DFT results

- C_O-H complex near the a-Al₂O₃/a-InGaZn₄O₇ interface, 1.9 Å into the amorphous InGaZn4O7 from interface 1: HSE06 (remark: one site in one model; a metastable level; the passivant doesn't stay bonded at the defect; includes a wider rearrangement of the stack; this method missed its lab check) transition level above valence band of amorphous InGaZn4O7 (+4/+3) 1.43 eV
- Ga substituting for Hf near the a-HfO₂/a-InGaZn₄O₇ interface, 6.0 Å into the amorphous HfO2 from interface 2, at a site bonded to 6 O: HSE06 (remark: one site in one model; one charge is only metastable; the glass itself may hold the carrier; involves a charge at which the stack's own anions bond to each other; not converged with the cell's size; this method missed its lab check) transition level above valence band of amorphous InGaZn4O7 (+3/+2) -0.02 eV, transition level below conduction band of amorphous InGaZn4O7 (+3/+2) 2.50 eV, transition level above valence band of amorphous HfO2 (+3/+2) -0.17 eV, transition level below conduction band of amorphous HfO2 (+3/+2) 5.73 eV